Computed values

compound  space group  case  method  remark  result
polar o-HfO2 with 6.25% of the cations replaced by Al and 1.56% of the O sites left vacant as compensation  -  (111) layer strained biaxially by -2%, random alloy modelled by a single Hf30Al2O63 SQS, no domain walls, long axis as 1 and polarization direction as 3, fluorite taken as the nonpolar reference  LDA  not checked against measurements; the polar phase is strongly distorted  elastic constant C11 332 GPa; elastic constant C22 431 GPa; elastic constant C33 443 GPa; elastic constant C23 153 GPa; elastic constant C13 144 GPa; elastic constant C12 167 GPa
hydroxylated monoclinic HfO2(-111) surface (2.3 terminal OH/nm², 2.3 bridging OH/nm²)  -  O atom (bonded to C, and to Hf of the surface; O-C 1.17 Å, O-surface Hf 2.52 Å; one of 2 alike) of intact adsorbed Mo(CO)6, at a coverage of 0.76/nm²  HSE06 ΔSCF on r2SCAN+rVV10 geometries  its lab check passed, but had no case like this; a bond of the surface opens  core-level O 1s binding energy (from the vacuum level of the adsorbate-free surface, calibrated to one measured line) 538.18 eV; core-level O 1s binding-energy shift (relative to the substrate's own line) 2.99 eV
freestanding (001)-oriented HfO2 thin film 6 cation layers thick, cut from the ferroelectric orthorhombic Pca2_1 phase  -  polar along c, 1×2 in-plane supercell, 2 ion pairs adsorbed (OH⁻ on the positive side, H⁺ on the negative side), 2 substitutional lanthanum on hafnium sites and 1 oxygen vacancy per 52 Å² supercell, dopants in the cation plane nearest the negative polar surface  PBEsol on r2SCAN+rVV10 geometries  not checked against measurements; includes a lasting rearrangement of the host  solution energy (taking up hexagonal La2O3 and giving off monoclinic HfO2) -0.792 eV per La
Mo(110) with a terrace O coverage of 3.6 nm⁻²  -  etch step *MoO + *O → MoO2(g) (the Mo is an adatom, and takes O from the terrace), surface area of 1.12 nm² per cell  r2SCAN+rVV10  the open-shell product is less sure  zero-point correction to the reaction energy (to the separated products) -0.04 eV
Ru at the coincidence interface of Cu(111) with bcc Ta(110)  -  one solute atom per 0.78 nm², matched at 14:10 surface cells, rotated by 10.2°, Ta strained by 3.1% and -2.7%  PBEsol  not checked against measurements; an idealized interface, with no sites tried inside the Ta  segregation energy from a substitutional site in bulk Cu (negative if bound) (most stable site) -1.18 eV
rutile-phase TiO2 containing 2 Al in place of Ti and 1 vacant O site per 16 formula units  -  most energetically favorable configuration examined, (001) film with 0% biaxial misfit strain, symmetry Cm, ideal rutile parent-cell axes a ≤ b  PBEsol  the same calculation in r2SCAN+rVV10 missed its lab check; functionals disagree on whether it's polar; the cell is polar, so this may be a frozen ferroelectric's response; r2SCAN+rVV10 missed a lab check of how strain shifts anatase's soft mode; undoped rutile TiO2 comes out much too soft  soft-mode frequency along a 66 cm-1; soft-mode frequency along b 66 cm-1; soft-mode frequency along c 66 cm-1; soft-mode share of the ionic permittivity along a 0.26; soft-mode share of the ionic permittivity along b 0.26; soft-mode share of the ionic permittivity along c 0.41
amorphous In-Ga-Zn-O (In:Ga:Zn = 2:2:1)  -  In atom (bonded to 5 O at 2.03 to 2.26 Å), quenched, defect-free, sample ID 1  HSE06 on r2SCAN geometries  such values missed their lab check, which had only other elements; a learned potential made the glass  quadrupole coupling C_Q of ¹¹⁵In -171 MHz
product complex of the gas-phase ligand exchange HfCl4 + Al(N(CH3)2)3 → Hf(N(CH3)2)Cl3 + Al(N(CH3)2)2Cl  -  total electron spin 0  ωB97X-D3(BJ)  -  Hf-Cl distance (bond that the reaction breaks) 4.00 Å; Hf-Cl Mayer bond order (bond that the reaction breaks) 0.00; Al-N distance (bond that the reaction breaks) 1.93 Å; Al-N Mayer bond order (bond that the reaction breaks) 0.62; Hf-N distance (bond that the reaction forms) 2.24 Å; Hf-N Mayer bond order (bond that the reaction forms) 0.65
bare (111) face of copper  -  reaction RuO4 → RuO3* + O* at a full inhibitor layer of (dimethylamino)dimethyl(octyl)silane (bound by SiMe2(nOct)(NMe2) → SiC12H28N* + ½ H2; 1.3 per nm²), A = 1.48 nm² per cell  optB88-vdW//r2SCAN+rVV10  not checked against measurements  transition-state energy (relative to the separated reactants) -2.25 eV; activation barrier (from the adsorbed state) 0.83 eV; shift of the transition-state energy by the inhibitor (inhibited less uninhibited surface, each at its best site) -0.35 eV; reaction energy (from the separated reactants to the adsorbed products) -2.26 eV
tantalum disilicide (TaSi2)  No. 180  Ta-rich by 0.2 at.%  RPBE + transition-state theory with r2SCAN vibrations  the same calculation in r2SCAN missed its lab check on diffusion in compounds; a lower path may exist  Arrhenius activation energy at 300 °C of the net-transport (not tracer) diffusivity of Si (along c) 1.67 eV; log10 of the net-transport (not tracer) diffusivity of Si in cm²/s at 100 °C (along c) -25.1; log10 of the net-transport (not tracer) diffusivity of Si in cm²/s at 300 °C (along c) -17.3; log10 of the net-transport (not tracer) diffusivity of Si in cm²/s at 400 °C (along c) -15.1
Cl-terminated Si(100)-(2×1), one Cl per dimer atom  -  etch step Cl(g) → Cl (on the site's own Si), with the surface's Ge-Si (the named bond) parted (the first reaction of Cl• near the Si-Ge back bond of (*Ge)(*Si)SiCl2; once the site has reacted with 1 Cl2; Ge in place of one of the site's Si neighbours), surface area of 1.18 nm² per cell  r2SCAN+rVV10  includes the strain of a crowded layer; the saddle may be that of another motion  zero-point correction to the activation barrier (from the adsorbed state) 0.00 eV
IGZO (ZnInGaO4)  No. 160  Li_i defect, ordered structure, +1 charge state  r2SCAN  -  distance from Li to O (the 3 nearest O) 1.99 Å; stretching force constant between Li and O (the 3 nearest O) 1.1 eV/Å²; distance from Li to Zn (the 3 nearest Zn) 2.40 Å; stretching force constant between Li and Zn (the 3 nearest Zn) 2.9 eV/Å²; distance from Li to O (the 4th to 6th nearest O) 2.50 Å; stretching force constant between Li and O (the 4th to 6th nearest O) -1.0 eV/Å²
polar orthorhombic (Pca21) ZrO2 with Al on 6.25% of the cation sites and F on 3.12% of the anion sites  -  stress-free, one quasi-random Zr30Al2O62F2 cell  HSE06  not checked against measurements  calculated band gap (counting any defect levels) 5.63 eV
EtSH adsorbed on bare α-MoO3(010)  -  molecularly adsorbed at 0.77 per nm²  rev-vdW-DF2//r2SCAN+rVV10  not checked against measurements; the gap nearly closes, so it's sensitive to the cell and method  adsorption energy (negative if bound) -0.26 eV
α-gallium mononitride  -  V_N defect, charge 0, spin 1/2, about Cs symmetry, nucleus: Ga with 4 N at 1.94 to 1.96 Å, 6.05 Å from the atom with the most spin, mean of 2 alike  r2SCAN on HSE06 geometries  -  quadrupole coupling eQVzz/h of ⁶⁹Ga 3.16 MHz; net spin on the atom (in its Voronoi cell) 0.005 electrons
gaseous ICl2⁻  -  singlet, anion of: iodine dichloride  ωB97X-D3(BJ)  -  zero-point energy 0.045 eV
TiN (100), bare  -  MoO2Cl2 adsorbed on a full inhibitor layer of ethanol (bound by EtOH → C2H5O* + ½ H2; 6.7 per nm²), less one molecule per cell,, A = 1.78 nm² per cell  r2SCAN+rVV10  -  shortest distance from the molecule's Mo to the surface's N 2.08 Å; shortest distance from the molecule's O to the surface's Ti 1.85 Å; height of the precursor's Mo above the undisturbed layer's top heavy atom -2.4 Å; net Bader charge of the adsorbed molecule -1.26 e
Si0.5Ge0.5(100)-(2×1), with one H on each dimer atom, then modified (added HCl: 4.9 per nm²)  -  recoil ejection of GeH2 from the surface, kick along the outward normal to the group GeH2 as a whole, which has 1 Ge-Si and 1 Ge-Ge bonds to the surface and whose Ge lies 3.36 Å below the highest atom, 1.22 nm² cell at 0 K  r2SCAN  not checked against measurements  frozen-atom removal energy (to take neutral GeH2 far away with every atom frozen) 4.41 eV
(0001)-oriented α-Al2O3 with its surface hydroxylated to 15.3 bridging OH per nm²  -  C atom (in C4H12NSi; bonded to 3 H and C; one of 3 alike) of the adsorbed product of the step O-H* + SiH2(NHtBu)2 → O-SiH2(NHtBu)* + tBuNH2, at a coverage of 0.73/nm²  PBEsol ΔSCF on r2SCAN+rVV10 geometries  its lab check passed, but had no case like this; the product may have lower forms  core-level C 1s binding energy (from the vacuum level of the adsorbate-free surface, calibrated to one measured line) 289.47 eV
wurtzite-type AlN with calcium substituted on 8.33% and tantalum on 4.17% of the cation sites  -  cell and ions relaxed to zero stress, single Al42Ca4Ta2N48 SQS cell  LDA  the same calculation in r2SCAN+rVV10 missed its lab check  electromechanical coupling kt² 11.2 %
interstitial N at the Σ3 (112)[1-10] symmetric tilt grain boundary in L12 Al3Sc  -  solute coverage of 1.22 nm⁻²  PBEsol + Landauer transport  the same calculation in r2SCAN missed its lab check on pure metals' clean boundaries; may not be converged  specific resistance added to the clean boundary's 0.19 fΩ m²; specific resistance 1.93 fΩ m²; mean electron reflection probability 52.1 %; Landauer conductance per area 0.2703 ×10¹⁵ S/m²
Au_3 cluster on the bare WC(0001) surface with W as the outermost layer  -  unreacted with the surface  RPBE  the same calculation in r2SCAN+rVV10 missed its lab check  energy of the heaped or upright form less the flat-lying form 0.47 eV
Co(iPr-dad) adsorbed on Al/Co-terminated CoAl(110)  -  iPr-dad: 1,4-diisopropyl-1,4-diazabutadiene  optB88-vdW//rev-vdW-DF2  the same calculation in rev-vdW-DF2 missed its lab check  formation energy (against Co(s), CH4(g), NH3(g) and H2(g)) 6.40 eV
the gas-phase reaction SiF3(dmae) → SiF3 + dmae  -  dmae: 2-dimethylaminoethoxo  a collision-limit estimate on ωB97M-V//PBE0-D3(BJ)  not checked against measurements  log10 of an upper bound on the high-pressure rate constant in s⁻¹ (200 °C) -39.6; log10 of an upper bound on the high-pressure rate constant in s⁻¹ (300 °C) -29.0; log10 of an upper bound on the high-pressure rate constant in s⁻¹ (400 °C) -21.6
Al  Fm-3m  free-standing 0.69 nm thick (111) film, 3 atomic layers, with 7.3 Cl atoms/nm² adsorbed in an ordered layer on the top face  r2SCAN  not checked against measurements; partly reconstructed from the ideal cut; the adsorbed atoms are so close that they probably repel and overlap  adsorption energy per Cl atom (against ½ Cl2, negative if bound, without zero-point energy) -1.61 eV
CHC adsorbate on Ir(211)  -  -  r2SCAN+rVV10//rev-vdW-DF2  the same calculation in rev-vdW-DF2 missed its lab check  formation energy (against CH4(g) and H2(g)) 1.58 eV
single adatom of Cu on the Ru(0001) substrate capped with one pseudomorphic Au layer  -  -  transition-state theory on r2SCAN+rVV10  not checked against measurements; the added element's arrangement is assumed  rate per path of hopping in the easiest direction (25 °C) 5.7e+10 s⁻¹
interstitial H in amorphous In-Ga-Zn oxide (In:Ga:Zn = 4:2:3)  -  168-atom sample no. 2  DD-PBE0 + transition-state theory with r2SCAN prefactors  a learned potential made the glass; the activation energy is too high, to judge by measurements  activation energy of the defect's diffusivity (charge +1, 100 to 400 °C) 1.50 eV; log10 of the diffusivity's Arrhenius prefactor in cm²/s (charge +1, 100 to 400 °C) -0.7
NaLuPd6O8  No. 200  r2SCAN-relaxed structure  r2SCAN + Boltzmann transport with a constant mean free path  this method missed its lab check; it has a gap, or nearly one, in some functional, so may be no metal; the bands' parts of the mean Hall coefficient nearly cancel, so unequal scattering could change even its sign  ordinary weak-field Hall coefficient at 295 K (negative if electron-like) 10.6 ×10⁻¹⁰ m³/C
amorphous In-Ga-Zn-O (In:Ga:Zn = 10:1:1)  -  O atom (neighbours In at 2.10 Å (which has 6 O), Ga at 2.11 Å (5 O), In at 2.16 Å (6 O), In at 2.17 Å (6 O)), quenched, defect-free, sample ID 2, 1 eV broadening applied, energy calibrant: measured ZnO peak  r2SCAN with half a core hole  not checked against measurements; a learned potential made the glass  peak cross-section of the O K-edge absorption (1st of 3 peaks) 0.89 Mb; peak cross-section of the O K-edge absorption (2nd of 3 peaks) 1.20 Mb; peak cross-section of the O K-edge absorption (3rd of 3 peaks) 0.44 Mb
β-gallium sesquioxide  -  F_O defect, 3-coordinated O site shared by two Ga octahedra, 1×10²⁰ defects per cm³ with charge +1, phonon scattering by electrons and holes omitted, within the RTA at 300 K  PBEsol (partly with r2SCAN force constants) + T-matrix and Boltzmann transport  the same calculation in r2SCAN missed its lab check on dopants that give free carriers; the defect's scattering is probably a little low  phonon frequency (below which 50% of the heat is carried) 2.1 THz; phonon mean free path (below which 50% of the heat is carried) 78 nm
N-doped amorphous In-Ga-O (one N_O, In:Ga = 1:1)  -  on O site, pre-defect bond distances to Ga/In/In = 1.81/2.05/2.21 Å  HSE06  a learned potential made the glass; not checked against measurements, and a related check on crystals missed; a single hole may be bound too weakly; one site in one model  transition level below conduction band (+1/0) 0.67 eV; transition level below conduction band (0/-1) 0.89 eV; transition level above valence band (+1/0) 1.92 eV; transition level above valence band (0/-1) 1.70 eV